Calculated properties

Ag$_{2}$Au$_{2}$PF [P4mm, No. 99], at a pressure of 10 GPa / r2SCAN / density of states within about 0.2 eV of the Fermi level 0.348 states/eV per atom
LiZr2S4 [C2/m], -3.6% biaxial strain in the (100) plane / PBE / density of states within about 0.2 eV of the Fermi level 0.281 states/eV per atom / energy relative to the unstrained cell 28.05 meV/atom / mean in-plane stress, positive in tension -6.420 GPa
W$_{2}$Pt [Fm$\bar{3}$m, No. 225] / r²SCAN+rVV10 / density of states within about 0.2 eV of the Fermi level 1.187 states/eV per atom / mean Fermi velocity 4.324 10⁵ m/s
Ta$_{2}$GaC MAX phase [P6$_{3}$/mmc, No. 194], uniaxially strained by +1% along [0001] / PBE / density of states within about 0.2 eV of the Fermi level 0.390 states/eV per atom / energy relative to the unstrained cell 0.776 meV/atom / uniaxial stress, positive in tension 2.026 GPa
PtAu [R$\bar{3}$m, No. 166] / PBEsol / density of states within about 0.2 eV of the Fermi level 0.621 states/eV per atom / mean Fermi velocity 6.126 10⁵ m/s
Li$_{2}$PtSb [F$\bar{4}$3m, No. 216], at the lattice parameters of Li$_{2}$PtGa / PBEsol / density of states within about 0.2 eV of the Fermi level 0.252 states/eV per atom / mean Fermi velocity 9.290 10⁵ m/s / Drude plasma energy (mean over directions) 6.742 eV / resistivity times mean free path, ρλ (mean over directions) 10.62 10⁻¹⁶ Ω m²
W$_{2}$IrCo$_{5}$ [Amm2, No. 38], at the lattice parameters of Ta$_{2}$IrCo$_{5}$ / PBEsol / density of states within about 0.2 eV of the Fermi level 0.737 states/eV per atom / spin polarisation near the Fermi level -2.20 % / largest spin moment on one atom 0.615 μB
Mn$_{2}$Fe$_{3}$ [Fmmm, No. 69], (001) in-plane biaxial strain of -1.2% / optB88-vdW / density of states within about 0.2 eV of the Fermi level 1.248 states/eV per atom / spin polarisation near the Fermi level 41.84 % / largest spin moment on one atom 2.027 μB
fluorite-type CoSi2 [Fm-3m], +1% uniaxial strain along [111] / r2SCAN / density of states within about 0.2 eV of the Fermi level 0.321 states/eV per atom / mean Fermi velocity 7.883 10⁵ m/s / energy relative to the unstrained cell 1.020 meV/atom / uniaxial stress, positive in tension 2.534 GPa
Nb$_{3}$Ti$_{2}$N$_{5}$ [I4/mmm, No. 139] / PBE / density of states within about 0.2 eV of the Fermi level 0.433 states/eV per atom
ZrN [P6$_{3}$/mmc, No. 194] / PBE / density of states within about 0.2 eV of the Fermi level 0.344 states/eV per atom / mean Fermi velocity 5.677 10⁵ m/s
Na4NiPdAs4 [C2/m] / SCAN / density of states within about 0.2 eV of the Fermi level 0.154 states/eV per atom
CeNiAs [P6$_{3}$/mmc, No. 194] / PBEsol (remark: doubtful) / density of states within about 0.2 eV of the Fermi level 1.678 states/eV per atom
B3N2Sb [P3m1] / r2SCAN / density of states within about 0.2 eV of the Fermi level 0.145 states/eV per atom
Sc$_{4}$SiOCl$_{4}$, ultrathin sheet / PBEsol / density of states within about 0.2 eV of the Fermi level 0.304 states/eV per atom
TaTiC$_{2}$ [P4/mmm, No. 123], uniaxially strained by +1.6% along [100] / SCAN / density of states within about 0.2 eV of the Fermi level 0.281 states/eV per atom / mean Fermi velocity 7.396 10⁵ m/s
PtNi$_{3}$GeSi$_{3}$ [Pm, No. 6] / r2SCAN / density of states within about 0.2 eV of the Fermi level 0.308 states/eV per atom
CuFeP [P$\bar{6}$2m, No. 189] / WC / density of states within about 0.2 eV of the Fermi level 0.534 states/eV per atom / spin polarisation near the Fermi level 5.93 % / largest spin moment on one atom 1.853 μB
BaVS$_{3}$ [P6$_{3}$/mmc, No. 194] / PBEsol / density of states within about 0.2 eV of the Fermi level 0.722 states/eV per atom / spin polarisation near the Fermi level 81.73 % / largest spin moment on one atom 0.701 μB
GaAlNAs [R3m, No. 160] / r²SCAN+D3(BJ) / density of states within about 0.2 eV of the Fermi level 0.126 states/eV per atom
Ni2PBr [P3m1], on the lattice of Ni2PCl / revTPSS / density of states within about 0.2 eV of the Fermi level 0.777 states/eV per atom / mean Fermi velocity 2.193 10⁵ m/s / spin polarisation near the Fermi level -41.23 % / largest spin moment on one atom 0.581 μB
NbRu [Cmmm, No. 65] / PBE / density of states within about 0.2 eV of the Fermi level 1.200 states/eV per atom / mean Fermi velocity 4.580 10⁵ m/s
ReMoS$_{4}$ [P$\bar{6}$m2, No. 187] / LDA / density of states within about 0.2 eV of the Fermi level 0.552 states/eV per atom
CoFe [Cmmm, No. 65], uniaxially strained by -1% along [001] / SCAN / density of states within about 0.2 eV of the Fermi level 0.489 states/eV per atom / mean Fermi velocity 5.718 10⁵ m/s / spin polarisation near the Fermi level -44.01 % / largest spin moment on one atom 2.775 μB / energy relative to the unstrained cell 1.491 meV/atom / uniaxial stress, positive in tension -2.959 GPa; vs lab value: unstrained CoFe (ordered CsCl type, Pm-3m): ordered moment 3.05 μB (for Fe, approximate)
CuGaO$_{2}$ [R3m, No. 160], at a pressure of 3 GPa / WC / density of states within about 0.2 eV of the Fermi level 0.344 states/eV per atom / mean Fermi velocity 1.875 10⁵ m/s
GaC [P6$_{3}$/mmc, No. 194], at the lattice parameters of NbC / PBE / density of states within about 0.2 eV of the Fermi level 0.475 states/eV per atom / mean Fermi velocity 6.058 10⁵ m/s
Ge$_{2}$InGaTe$_{5}$ [P3m1, No. 156], (0001) in-plane biaxial strain of +2.25% / LDA (remark: doubtful) / density of states within about 0.2 eV of the Fermi level 0.335 states/eV per atom
PbSi$_{3}$C$_{2}$Ge$_{2}$ [Cmm2, No. 35], ε = -3% along [001], all other strain components zero / revPBE / density of states within about 0.2 eV of the Fermi level 0.256 states/eV per atom
MnFePt [P3m1], on the lattice of MnFeNi / PBEsol / density of states within about 0.2 eV of the Fermi level 1.080 states/eV per atom / mean Fermi velocity 3.707 10⁵ m/s
HfSnS$_{3}$Se [Cm, No. 8] / rev-vdW-DF2 (remark: doubtful) / density of states within about 0.2 eV of the Fermi level 0.150 states/eV per atom
CdGeAs$_{4}$N$_{2}$ [P$\bar{6}$m2, No. 187] / PBE / density of states within about 0.2 eV of the Fermi level 0.437 states/eV per atom
δ′-NbN / PBE / density of states within about 0.2 eV of the Fermi level 0.206 states/eV per atom / mean Fermi velocity 4.459 10⁵ m/s